First-principles data

PET-OMAD-S (machine-learned potential) run on GaAgLa2 [Fm-3m] finished: ΔHf = -0.49 eV/atom
PET-OMat-S (machine-learned potential) run on Ni6LuSe8 [Fm-3m] finished: ΔHf = -0.34 eV/atom
DFT-PBEsol run on BSiSbN4 [R3] finished: ΔHf = -0.40 eV/atom
WC run on Ag2Pd6B [Fm-3m] finished: ΔHf = -0.16 eV/atom
AM05 run on Sc4AgHg2In [R-3m] (remark: doubtful: it includes the strain energy of another functional's geometry) finished: ΔHf = -0.53 eV/atom
BLYP run on Al6Ta5 [Cmmm] (remark: doubtful: it includes the strain energy of another functional's geometry) finished: ΔHf = -0.16 eV/atom
DFT-HSE06 run on GaCu6 [R-3m] (remark: doubtful: it includes the strain energy of another functional's geometry) finished: ΔHf = -0.05 eV/atom
DFT-HSE06 run on IrTi2Si2 [P4/mbm] finished: ΔHf = -1.04 eV/atom